Calculated properties

Calculations on orthorhombic Hf3CuO (Cmcm, no. 63) with r2SCAN meta-GGA yield a volume of 15.8 Å³/atom.